Calculated properties

Formula & Symmetry & Theory & Remark & Result \\
\hline
PaAsSe & P4/nmm & PBEsol+SOC & doubtful & magnetic moment 0.04 μB/atom \\
Ca$_{2}$SSb$_{2}$Sr$_{2}$ & I4/mmm & GGA-PBEsol & doubtful & mean high-frequency relative permittivity 10.04; n$_{avg}$ (long-wavelength limit, mean over directions) 3.168 \\